| Formula | Space group | Method | Mean atomic volume [Å3/atom] |
|---|---|---|---|
| BaCa2Mg2Ga2 | R-3m | r²SCAN | 30 |